amorphous SiOₓ with x = 1.5 (modelled as Si44O66), reaction Si-O + H2 → Si-H + H-O of one molecule with one Si-O bond, at one 1.63 Å bond picked as typical, with the attacked Si bonded to 3 O and 1 Si, and the leaving O to 2 Si at an angle of 146° to the bond
functional: rev-vdW-DF2 on r2SCAN+rVV10 geometries
remark: not checked against measurements; the glass is a bond-switching model
reactant complex energy with respect to the isolated molecule and the empty glass: -0.09 eV

glassy La$_{2}$Si$_{2}$O$_{7}$, reaction Si-O + HBr → Si-Br + H-O of one molecule with one Si-O bond, at one 1.66 Å bond picked for a low transition state, with the attacked Si bonded to 4 O, and the leaving O to 2 Si at an angle of 123° to the bond
functional: PBE0-D3(BJ) on r2SCAN+rVV10 geometries
remark: not checked against measurements; a learned potential made the glass; other bonds change too; the search is unsure in glasses with a metal; the molecule is no longer intact at the start
reactant complex energy with respect to the isolated molecule and the empty glass: 0.74 eV

amorphous SiC:H with a hydrogen content of 42 at.% (simulation cell Si$_{40}$C$_{44}$H$_{60}$), reaction Si-H + CH3OH → Si-OCH3 + H2 of one molecule with one Si-H bond, at one 1.5 Å bond picked for a low transition state and for a low product, with the attacked Si bonded to 1 H and 3 C, and the leaving H to 1 Si
functional: rev-vdW-DF2 on r2SCAN+rVV10 geometries
remark: not checked against measurements; the glass is a bond-switching model
reactant complex energy with respect to the isolated molecule and the empty glass: -0.12 eV

amorphous GeSe, reaction Ge-Se + CH3OH → Ge-OCH3 + H-Se of one molecule with one Ge-Se bond, at one 2.58 Å bond picked as typical, with the attacked Ge bonded to 2 Se and 1 Ge, and the leaving Se to 3 Ge at angles of 92° and 93° to the bond
functional: PBE0-D3(BJ) on r2SCAN+rVV10 geometries
remark: not checked against measurements; a learned potential made the glass; includes a lasting rearrangement of the glass
reactant complex energy with respect to the isolated molecule and the empty glass: 0.00 eV

Si$_{28}$B$_{24}$N$_{54}$C$_{8}$H$_{10}$ model of amorphous SiBCN with 8 at.% hydrogen, reaction Si-C + CH3OH → Si-OCH3 + H-C of one molecule with one Si-C bond, at one 1.81 Å bond picked as typical, with the attacked Si bonded to 2 N and 2 C, and the leaving C to 2 B and 2 Si at angles of 81°, 104° and 132° to the bond
functional: PBE0-D3(BJ) on r2SCAN+rVV10 geometries
remark: not checked against measurements; the glass is a bond-switching model; this glass's gap and easiest reactions may be those of defects
reactant complex energy with respect to the isolated molecule and the empty glass: -0.81 eV

Si$_{40}$O$_{40}$N$_{18}$C$_{10}$H$_{14}$ model of amorphous SiOCN with 11 at.% hydrogen, reaction Si-C + CH3OH → Si-OCH3 + H-C of one molecule with one Si-C bond, at one 1.98 Å bond picked for a low transition state and for a low product, with the attacked Si bonded to 2 O, 1 N and 1 C, and the leaving C to 2 H and 2 Si at angles of 97°, 109° and 140° to the bond
functional: PBE0-D3(BJ) on r2SCAN+rVV10 geometries
remark: not checked against measurements; the glass is a bond-switching model
reactant complex energy with respect to the isolated molecule and the empty glass: 0.27 eV

a-Si:H (10% H, H$_{12}$Si$_{108}$ cell), reaction Si-H + CH3OH → Si-OCH3 + H2 of one molecule with one Si-H bond, at one 1.49 Å bond picked for a low product, with the attacked Si bonded to 1 H and 3 Si, and the leaving H to 1 Si
functional: rev-vdW-DF2 on r2SCAN+rVV10 geometries
remark: not checked against measurements; a learned potential made the glass; some cells of the glass have a lower form
reactant complex energy with respect to the isolated molecule and the empty glass: -0.13 eV

P2O5-SiO2 glass with an atomic ratio Si:P of 8:1 (model composition Si$_{32}$P$_{4}$O$_{74}$), reaction P-O + CH3OH → P-OCH3 + H-O of one molecule with one P-O bond, at one 1.58 Å bond picked as typical, with the attacked P bonded to 4 O, and the leaving O to 2 P at an angle of 132° to the bond
functional: r2SCAN on r2SCAN+rVV10 geometries
remark: not checked against measurements; the glass is a bond-switching model
reactant complex energy with respect to the isolated molecule and the empty glass: 0.05 eV

borophosphosilicate glass (BPSG) with 3 B and 2 P atoms per 14 Si atoms (Si$_{28}$B$_{6}$P$_{4}$O$_{75}$ cell), reaction Si-O + HCl → Si-Cl + H-O of one molecule with one Si-O bond, at one 1.6 Å bond picked as typical, with the attacked Si bonded to 4 O, and the leaving O to 2 Si at an angle of 138° to the bond
functional: r2SCAN+rVV10
remark: not checked against measurements; the glass is a bond-switching model
reactant complex energy with respect to the isolated molecule and the empty glass: -0.46 eV